First-principles data

With SCAN, we obtain for a film, in (001) orientation, of ZrO2 (thickness ≈ 8 Å, Se substituted for the outermost O) a CBM depth below vacuum of 5.05 eV.
With PBE+D3(BJ), we obtain for a sheet of FePSe3 [R-3] (2 layers) (remark: doubtful) a CBM depth below vacuum of 4.72 eV.
Calculations on the (110) surface of zinc-blende InSb [F-43m] (11.5 Å film) with rev-vdW-DF2 yield a CBM depth below vacuum of 4.19 eV. When it is measured, the electron affinity is 4.59 eV (single crystal, (110) face, photoelectric threshold minus gap).
With DFT-PBEsol, we obtain for the (11-20) norsethite BaMgC2O6 surface [R-3m] (5.0-Å-thick slab) a CBM depth below vacuum of 2.44 eV.